## NiAgIn4 [P4/mmm, #123], neutral Ag monovacancy, simulation box of 24 atoms
LDA results
DOS within ~0.4 eV of EF: 0.450 states/eV per atom

## Zr5Pb3O [P6_3/mcm, #193]
HSE03 results
DOS within ~0.4 eV of EF: 0.469 states/eV per atom

## MnCoGe [P31m, #157], neutral Co monovacancy, simulation box of 27 atoms
HSE results
DOS within ~0.4 eV of EF: 0.192 states/eV per atom
spin polarisation of the electronic states near the Fermi level: 32.96 %
total magnetization of the cell: 41.02 μB
largest on-site spin moment: 3.839 μB

## TiNb2Al9 [Fmmm, #69], Ge replacing Al (site 4 of 4), sublattice concentration 1/27
HISS results
DOS within ~0.4 eV of EF: 0.195 states/eV per atom

## La2Pd4AgSi3 [P-4m2, #115], Al replacing Si (4-fold site), sublattice concentration 1/12
r²SCAN results
DOS within ~0.4 eV of EF: 0.549 states/eV per atom

## L10 NbIr
GGA-PBEsol results
DOS within ~0.4 eV of EF: 0.819 states/eV per atom

## CaFe2Si2 [I4/mmm, #139], neutral Fe monovacancy, simulation box of 25 atoms
r²SCAN results
DOS within ~0.4 eV of EF: 0.563 states/eV per atom
spin polarisation of the electronic states near the Fermi level: -5.42 %
total magnetization of the cell: 18.05 μB
largest on-site spin moment: 2.272 μB

## Au4In3Sb3 [P3m1, #156], Cd replacing Au (site 3 of 4), 8.33% Cd doping
HSE results
remark: doubtful
DOS within ~0.4 eV of EF: 0.308 states/eV per atom

## Ag6InAl [P4/mmm, #123], Pb replacing Ag (next to 8 Ag, 2 Al and 2 In), sublattice concentration 1/24
r²SCAN+SOC results
DOS within ~0.4 eV of EF: 0.277 states/eV per atom

## Mo2RuAl5 [P4/mmm, #123], Ag replacing Ru, sublattice concentration 1/4
WC results
DOS within ~0.4 eV of EF: 0.632 states/eV per atom

## NbCoB2 [Pnma, #62]
vdW-DF2 results
DOS within ~0.4 eV of EF: 0.544 states/eV per atom

## Co3Si [Fm-3m], neutral Si vacancy, 32-atom cell
GGA-PBEsol results
DOS within ~0.4 eV of EF: 1.242 states/eV per atom
spin polarisation of the electronic states near the Fermi level: -62.71 %
total magnetization of the cell: 30.7 μB
largest on-site spin moment: 1.575 μB

## TiP-type ZrP
r²SCAN+rVV10 results
DOS within ~0.4 eV of EF: 0.300 states/eV per atom

## BaPdSb2 [P2_1/m, #11], neutral Ba monovacancy, simulation box of 32 atoms
HSE results
DOS within ~0.4 eV of EF: 0.343 states/eV per atom

## V2WNi [P4/mmm, #123]
r²SCAN+rVV10 results
DOS within ~0.4 eV of EF: 1.131 states/eV per atom

## BaZnAl3 [I4mm, #107], neutral Zn monovacancy, simulation box of 45 atoms
GGA-PBEsol results
DOS within ~0.4 eV of EF: 0.381 states/eV per atom

## TiNbSe [P4/nmm, #129], Br replacing Se, sublattice concentration 1/8
rVV10 results
DOS within ~0.4 eV of EF: 0.668 states/eV per atom

## PdNb2S6 [C2/m, #12], Br replacing S (site 2 of 3), sublattice concentration 1/18
HSE06+D3(BJ) results
DOS within ~0.4 eV of EF: 0.117 states/eV per atom

## Hf4FeGa [P4/mcc, #124]
GGA-PBEsol results
DOS within ~0.4 eV of EF: 1.152 states/eV per atom
isotropic shear modulus μ (Hill approximation): 39.32 GPa
VRH Young's modulus: 105.8 GPa
elastic tensor component C11: 187.5 GPa
elastic tensor component C12: 119.3 GPa
elastic tensor component C13: 79.03 GPa

## corundum-type Ti2O3 [R-3c, #167], H replacing O, 16.7% H doping
WC results
remark: doubtful: the average over energy may be far from the value at the Fermi level itself, and can even change the other way
DOS within ~0.4 eV of EF: 0.542 states/eV per atom

## Mg2CuNiGe2 [Ibam]
r²SCAN results
DOS within ~0.4 eV of EF: 0.432 states/eV per atom

## BaCaZn [P4/mmm, #123]
LDA results
DOS within ~0.4 eV of EF: 0.839 states/eV per atom

## Pt2CuZn [I4/mmm, #139], neutral Pt-on-Cu antisite, simulation box of 32 atoms
r²SCAN results
DOS within ~0.4 eV of EF: 0.445 states/eV per atom

## Pt3NiSe8 [R-3m, #166], Br replacing Se (next to 3 Pt), sublattice concentration 1/32
rVV10 results
DOS within ~0.4 eV of EF: 0.338 states/eV per atom

## Ta5Mo4Fe [P4/mmm, #123], neutral Ta monovacancy (site 1 of 3), simulation box of 40 atoms
r²SCAN results
DOS within ~0.4 eV of EF: 0.725 states/eV per atom
spin polarisation of the electronic states near the Fermi level: 6.77 %
largest on-site spin moment: 1.751 μB

## Ti4AuZn [P4/mmm, #123], Nb replacing Ti (next to 8 Ti and 4 Zn), sublattice concentration 1/16
WC results
DOS within ~0.4 eV of EF: 0.829 states/eV per atom

## Hf4TaNb3N8 [Pm, #6]
r²SCAN results
DOS within ~0.4 eV of EF: 0.249 states/eV per atom

## Pd2Au3AgIn3 [P-62m, #189], neutral Ag-on-In antisite, simulation box of 27 atoms
r²SCAN+rVV10 results
DOS within ~0.4 eV of EF: 0.324 states/eV per atom

## La3AuAl3 [C2/m, #12], neutral La monovacancy (next to 5 Al, 4 Au and 2 La), simulation box of 42 atoms
GGA-PBEsol results
DOS within ~0.4 eV of EF: 0.730 states/eV per atom

## Fe2Pt [Fd-3m, #227], Co replacing Pt, sublattice concentration 1/8
r²SCAN results
DOS within ~0.4 eV of EF: 0.526 states/eV per atom
spin polarisation of the electronic states near the Fermi level: -51.39 %
total magnetization of the cell: 48.82 μB
largest on-site spin moment: 2.842 μB

## BaPtZn4 [Pmma], neutral Ba vacancy, 24-atom cell
optPBE-vdW results
DOS within ~0.4 eV of EF: 0.469 states/eV per atom

## Y3CuZn2 [P4/mmm]
HSEsol results
DOS within ~0.4 eV of EF: 0.609 states/eV per atom